Al10NiCo3Ti2 [Amm2] by MACE-MPA-0 (machine-learned potential) → V/N 13.8 Å^3/atom
Au13Pt2 [P-1], neutral point defect v_Pt, supercell of 30 atoms by PBEsol → mean density of states in a window of roughly ±0.4 eV centred on E_F 0.314 states/eV per atom
PdHfSi [P-62m], (10-10) surface, 7.6-Å-thick slab by PBEsol+DMFT → maximum PM-phase persistent d-shell moment 0.009 Bohr magnetons, largest instantaneous d-shell moment m_inst 0.815 Bohr magnetons, effective mass enhancement 1.006
CeTeCl, (001) film, about 8 Å thick, with O for the outermost Te by PBEsol → total magnetic moment per atom 0.33 μB per atom
Cu6NiCo [P3m1], (11-20) surface, 6.2-Å-thick slab by r2SCAN → surface energy γ 1.97 J m-2
Y5Ge3 [Fmmm], neutral point defect C_i, supercell of 32 atoms by r2SCAN → mean density of states in a window of roughly ±0.4 eV centred on E_F 0.680 states/eV per atom
In2PAs [Pca2_1], (100) surface, 3.6-Å-thick slab by r2SCAN → mean nearest-neighbor separation 2.528 Å, z_max − z_min of the slab's atomic positions 2.550 Å, minimum nearest-neighbour distance 2.494 Å
Ta2CaBaO6 [P4/mmm], neutral point defect v_Ta, 40-atom simulation cell, with respect to the elemental phases by PBEsol → defect formation enthalpy ΔH_f -0.11 eV